Computed values

DFT-r2SCAN predicts that Li3SiB3O8 (space group No. 3) has a mean atomic volume of 8 Å³/atom.
PBE0 gives AuCaCl3 (space group No. 10) a mean atomic volume of 31 Å³/atom.
r²SCAN+D3 predicts that CsNH2 (space group No. 11) has a mean atomic volume of 17 Å³/atom.
DFT-r2SCAN gives BiLaGeO5 (space group No. 9) a mean atomic volume of 16 Å³/atom.
DFT-r2SCAN predicts that TlAg2Ca (space group No. 51) has a mean atomic volume of 24 Å³/atom.
DFT-r2SCAN predicts that CoAs2O6 (space group P-31m) has a mean atomic volume of 10 Å³/atom.
DFT-r2SCAN predicts that LaKGe4 (space group No. 164) has a mean atomic volume of 26 Å³/atom.
DFT-r2SCAN predicts that Ta2Na2O5 (space group No. 131) has a mean atomic volume of 14 Å³/atom.